According to DFT (r2SCAN), Sc8Al4C3N (R-3m) (no spin) has an enthalpy of formation of -0.71 eV per atom.

At the hybrid DFT (HSE06) level, monoclinic CsAlTe3 (P21/c, #14) shows a computed smallest direct band-gap energy Eg,dir of 2.23 eV and a computed band gap in the presence of spin-orbit coupling of 2.07 eV.

At the the study of adsorption in HSE06+D4 (starting from r2SCAN's structures) level, the (001) surface of Cu3Ag4 (I4/mmm) shows a HSE06-D4 adsorption energy of COOH of -0.13 eV, an adsorption energy of COOH relative to that of HCOO at the HSE06-D4 level of 0.97 eV and a HSE06-D4 adsorption energy of HCOO of -1.11 eV.

According to r2SCAN+rVV10, RbCuPdS5 (P21/m) has a net magnetization of 0.00 μ_B/atom.

According to DFT (PBEsol), orthorhombic Hf3InN (Cmcm, #63) has a ρ_calc of 12.71 g/cm3, an energy relative to the most stable decomposition products of -19 meV/atom and a DOS at EF of 0.46 per eV per atom.

At the r2SCAN+rVV10 level, chalcopyrite CdGeAs2 (I-42d, #122) shows a net magnetization of 0.00 μ_B/atom.

According to DFT (r2SCAN), cubic CsK2Sb (Fm-3m, #225) has an ε_elec from r2SCAN of 6.10.

According to DFT (r2SCAN), orthorhombic ScNi4Si (Cmmm, #65) has a ρ_calc of 6.82 g/cm3, an energy relative to the most stable decomposition products of 5 meV/atom, an E_coh of 5.13 eV per atom and a DOS at EF of 0.62 per eV per atom.

At the DFT (r2SCAN) level, bcc W(110) shows an electron work function of 4.87 eV. Measurements on it find a work function of 5.25 eV ((110) face, clean surface before Cs exposure).

At the DFT (r2SCAN) level, cubic Ru3Pd (Fm-3m, #225) shows a net magnetization of 0.62 μ_B/atom.

According to the RPA on formation and cohesion (on r2SCAN's orbitals), MoSi2-type Zr2Pd (I4/mmm) (remark: from hcp Zr) has a ΔEf^RPA of -0.50 eV per atom.

At the r2SCAN+rVV10 level, rhombohedral In3TeSe3 (R-3, #148) shows an atomic volume of 29.6 Å^3/atom.